DFT results

| formula | space group | functional | result |
|---|---|---|---|
| Ba$_{3}$Sr$_{3}$Sb$_{4}$As$_{2}$ | P$\bar{6}$2m, hexagonal | r2SCAN+rVV10 | n(As 4s) per atom summed over filled states 1.8; occupied As 4s band center relative to the valence band maximum -9.96 eV; n(As 4p) per atom summed over filled states 4.5; occupied As 4p band center relative to the valence band maximum -1.88 eV |
| Mg$_{30}$ZnCoO$_{32}$ | P4/mmm, tetragonal | r2SCAN+U | n(Zn 3d) per atom summed over filled states 9.9; occupied Zn 3d band center relative to the valence band maximum -4.69 eV; n(Co 3d) per atom summed over filled states 7.2; occupied Co 3d band center relative to the valence band maximum -2.30 eV; n(O 2p) per atom summed over filled states 5.5; occupied O 2p band center relative to the valence band maximum -2.56 eV |
| Pu$_{2}$O$_{2}$(CN$_{2}$) | P$\bar{3}$m1, trigonal | r2SCAN | n(O 2p) per atom summed over filled states 4.7; occupied O 2p band center relative to the valence band maximum -4.64 eV; n(N 2p) per atom summed over filled states 3.8; occupied N 2p band center relative to the valence band maximum -5.49 eV |
| ordered Rb$_{0.25}$K$_{0.5}$Li$_{0.25}$H | Cmcm, orthorhombic | r2SCAN | n(Rb 4p) per atom summed over filled states 6.0; occupied Rb 4p band center relative to the valence band maximum -10.56 eV; n(K 3p) per atom summed over filled states 6.0; occupied K 3p band center relative to the valence band maximum -12.73 eV; n(H 1s) per atom summed over filled states 1.6; occupied H 1s band center relative to the valence band maximum -0.57 eV |
| KGaI$_{4}$ | P2$_{1}$/c, monoclinic | r2SCAN+rVV10 | n(K 3p) per atom summed over filled states 6.0; occupied K 3p band center relative to the valence band maximum -12.90 eV; n(Ga 4s) per atom summed over filled states 1.1; occupied Ga 4s band center relative to the valence band maximum -6.72 eV; n(Ga 4p) per atom summed over filled states 1.8; n(I 5p) per atom summed over filled states 5.3 |
| Tl$_{3}$NpSb$_{2}$Te$_{6}$ | C2/m, monoclinic | r2SCAN+rVV10 | n(Sb 5s) per atom summed over filled states 1.9; occupied Sb 5s band center relative to the valence band maximum -8.84 eV; n(Sb 5p) per atom summed over filled states 2.6; n(Te 5s) per atom summed over filled states 1.7; occupied Te 5s band center relative to the valence band maximum -10.98 eV; n(Te 5p) per atom summed over filled states 4.3 |
| C$_{6}$H$_{16}$Cl$_{2}$GeN$_{8}$ | C2/c, monoclinic | r2SCAN+rVV10 | n(Ge 4s) per atom summed over filled states 1.0; occupied Ge 4s band center relative to the valence band maximum -8.96 eV; n(Ge 4p) per atom summed over filled states 1.4; occupied Ge 4p band center relative to the valence band maximum -4.99 eV; n(C 2p) per atom summed over filled states 3.1; occupied C 2p band center relative to the valence band maximum -4.81 eV |
| PuCBr | C2/m, monoclinic | r2SCAN+rVV10 | n(Pu 6d) per atom summed over filled states 2.1; n(Pu 5f) per atom summed over filled states 5.2; plutonium 5f band centre (filled states only, Fermi level at zero) -1.38 eV; n(C 2p) per atom summed over filled states 2.9; n(Br 4p) per atom summed over filled states 5.1; bromine 4p band centre (filled states only, Fermi level at zero) -4.08 eV |
| La$_{3}$Ga$_{3}$Al$_{2}$ | Cmcm, orthorhombic | r2SCAN | n(La 5d) per atom summed over filled states 2.2; lanthanum 5d band centre (filled states only, Fermi level at zero) -1.79 eV; n(La 4f) per atom summed over filled states 0.1; lanthanum 4f band centre (filled states only, Fermi level at zero) -1.32 eV; n(Ga 4s) per atom summed over filled states 1.1; gallium 4s band centre (filled states only, Fermi level at zero) -6.21 eV |
| V$_{5}$S$_{8}$ | P312, trigonal | r2SCAN+rVV10 | n(V 3d) per atom summed over filled states 3.9; vanadium 3d band centre (filled states only, Fermi level at zero) -2.48 eV; n(S 3p) per atom summed over filled states 4.5; sulfur 3p band centre (filled states only, Fermi level at zero) -3.99 eV |
| TmAuIn | P-62m | r2SCAN | n(In 5p) per atom summed over filled states 2.5; indium 5p band centre (filled states only, Fermi level at zero) -2.99 eV |
| Cs$_{2}$AgCl$_{2}$F$_{2}$ | Cmce, orthorhombic | r2SCAN+rVV10 | n(F 2p) per atom summed over filled states 5.7; occupied F 2p band center relative to the valence band maximum -2.80 eV |
| CaZnBi$_{2}$ | P4/nmm, tetragonal | r2SCAN+rVV10 | n(Zn 3d) per atom summed over filled states 10; zinc 3d band centre (filled states only, Fermi level at zero) -7.86 eV; n(Bi 6s) per atom summed over filled states 1.9; bismuth 6s band centre (filled states only, Fermi level at zero) -11.06 eV; n(Bi 6p) per atom summed over filled states 4.1; bismuth 6p band centre (filled states only, Fermi level at zero) -2.65 eV |
| Ba$_{4}$PdAu | P4/mmm, tetragonal | r2SCAN | n(Ba 5p) per atom summed over filled states 6.0; barium 5p band centre (filled states only, Fermi level at zero) -14.62 eV; n(Pd 4d) per atom summed over filled states 9.7; palladium 4d band centre (filled states only, Fermi level at zero) -2.90 eV; n(Au 5d) per atom summed over filled states 9.8; gold 5d band centre (filled states only, Fermi level at zero) -4.84 eV |
| Sc$_{2}$CrIr$_{5}$B$_{2}$ | P4/mbm, tetragonal | r2SCAN | n(B 2p) per atom summed over filled states 2.6; boron 2p band centre (filled states only, Fermi level at zero) -5.58 eV |
| RbKTeF6 | P3 | r2SCAN | n(Te 5p) per atom summed over filled states 1.5; occupied Te 5p band center relative to the valence band maximum -5.35 eV; n(F 2p) per atom summed over filled states 5.7; occupied F 2p band center relative to the valence band maximum -3.13 eV |
| CmBr$_{2}$ | P6$_{3}$/mmc, hexagonal | r2SCAN+rVV10 | Cm 6d orbital occupancy per atom 2.1; Cm 5f orbital occupancy per atom 7.1; centroid of the occupied Cm 5f PDOS (VBM set to zero) -4.45 eV; n(Br 4p) per atom summed over filled states 5.2; occupied Br 4p band center relative to the valence band maximum -4.78 eV |
| Ag5Ga2 | C2/c | r2SCAN | n(Ag 4d) per atom summed over filled states 9.8; silver 4d band centre (filled states only, Fermi level at zero) -5.10 eV; n(Ga 4s) per atom summed over filled states 1.4; gallium 4s band centre (filled states only, Fermi level at zero) -6.32 eV; n(Ga 4p) per atom summed over filled states 2.5; gallium 4p band centre (filled states only, Fermi level at zero) -3.51 eV |
| Sc$_{10}$Sn$_{3}$Te$_{3}$ | P$\bar{6}$2m, hexagonal | r2SCAN | n(Te 5s) per atom summed over filled states 1.7; tellurium 5s band centre (filled states only, Fermi level at zero) -13.05 eV; n(Te 5p) per atom summed over filled states 4.4; tellurium 5p band centre (filled states only, Fermi level at zero) -4.85 eV |
| Pd$_{5}$BiTe | P4/mmm, tetragonal | r2SCAN | n(Te 5s) per atom summed over filled states 1.7; tellurium 5s band centre (filled states only, Fermi level at zero) -12.97 eV; n(Te 5p) per atom summed over filled states 4.0; tellurium 5p band centre (filled states only, Fermi level at zero) -5.16 eV |
| Hf$_{2}$RuGa$_{2}$ | P4/mbm, tetragonal | r2SCAN | n(Hf 5d) per atom summed over filled states 3.0; hafnium 5d band centre (filled states only, Fermi level at zero) -2.34 eV; n(Ru 4d) per atom summed over filled states 7.3; ruthenium 4d band centre (filled states only, Fermi level at zero) -2.15 eV; n(Ga 4s) per atom summed over filled states 1.0; gallium 4s band centre (filled states only, Fermi level at zero) -7.23 eV |
| Ba$_{3}$AuAl$_{4}$ | Pmmn, orthorhombic | r2SCAN | n(Ba 5p) per atom summed over filled states 6.0; barium 5p band centre (filled states only, Fermi level at zero) -14.07 eV; n(Au 5d) per atom summed over filled states 9.7; gold 5d band centre (filled states only, Fermi level at zero) -5.06 eV; n(Al 3p) per atom summed over filled states 2.7; aluminum 3p band centre (filled states only, Fermi level at zero) -1.93 eV |
| Ac2PaPuN6 | P21/c | r2SCAN | n(Pa 5f) per atom summed over filled states 1.7; occupied Pa 5f band center relative to the valence band maximum -1.74 eV; n(Pu 6d) per atom summed over filled states 1.8; occupied Pu 6d band center relative to the valence band maximum -3.28 eV; n(Pu 5f) per atom summed over filled states 5.0; occupied Pu 5f band center relative to the valence band maximum -1.78 eV |
| PaUSbN$_{2}$ | I4mm, tetragonal | r2SCAN | n(Pa 6d) per atom summed over filled states 2.1; protactinium 6d band centre (filled states only, Fermi level at zero) -4.18 eV; n(Pa 5f) per atom summed over filled states 1.6; protactinium 5f band centre (filled states only, Fermi level at zero) -2.38 eV; n(U 6d) per atom summed over filled states 1.9; uranium 6d band centre (filled states only, Fermi level at zero) -3.97 eV |
| TlLa3S6 | Cmc21 | r2SCAN+rVV10 | n(S 3p) per atom summed over filled states 4.7; occupied S 3p band center relative to the valence band maximum -1.53 eV |
| V$_{2}$Co$_{2}$Pt | P4/mbm, tetragonal | r2SCAN | n(V 3d) per atom summed over filled states 4.0; vanadium 3d band centre (filled states only, Fermi level at zero) -2.49 eV; n(Co 3d) per atom summed over filled states 7.8; cobalt 3d band centre (filled states only, Fermi level at zero) -2.46 eV; n(Pt 5d) per atom summed over filled states 8.9; platinum 5d band centre (filled states only, Fermi level at zero) -4.21 eV |
| BaLaRu2Ge2 | P4mm | r2SCAN | n(Ba 5p) per atom summed over filled states 5.9; barium 5p band centre (filled states only, Fermi level at zero) -13.97 eV; n(La 5d) per atom summed over filled states 2.2; lanthanum 5d band centre (filled states only, Fermi level at zero) -2.34 eV; n(La 4f) per atom summed over filled states 0.2; lanthanum 4f band centre (filled states only, Fermi level at zero) -1.92 eV |
| ScNiGa$_{3}$ | Pnma, orthorhombic | r2SCAN | n(Sc 3d) per atom summed over filled states 1.9; scandium 3d band centre (filled states only, Fermi level at zero) -1.87 eV; n(Ni 3d) per atom summed over filled states 8.9; nickel 3d band centre (filled states only, Fermi level at zero) -2.33 eV; n(Ga 4s) per atom summed over filled states 1.1; gallium 4s band centre (filled states only, Fermi level at zero) -6.71 eV |
| Y$_{12}$InGa$_{6}$ | Im$\bar{3}$, cubic | r2SCAN | n(Ga 4s) per atom summed over filled states 1.1; gallium 4s band centre (filled states only, Fermi level at zero) -6.28 eV; n(Ga 4p) per atom summed over filled states 2.5; gallium 4p band centre (filled states only, Fermi level at zero) -1.75 eV |
| Mg$_{4}$CuIn | C2/c, monoclinic | r2SCAN | n(Cu 3d) per atom summed over filled states 9.8; copper 3d band centre (filled states only, Fermi level at zero) -3.46 eV; n(In 5s) per atom summed over filled states 1.7; indium 5s band centre (filled states only, Fermi level at zero) -5.72 eV; n(In 5p) per atom summed over filled states 3.7; indium 5p band centre (filled states only, Fermi level at zero) -2.46 eV |
| Ba$_{3}$U$_{4}$O$_{12}$ | C2/m, monoclinic | r2SCAN+U | n(O 2p) per atom summed over filled states 4.8; occupied O 2p band center relative to the valence band maximum -4.09 eV |
| LaHf$_{2}$Ni$_{9}$ | R$\bar{3}$m, rhombohedral | r2SCAN | n(Ni 3d) per atom summed over filled states 8.8; nickel 3d band centre (filled states only, Fermi level at zero) -1.98 eV |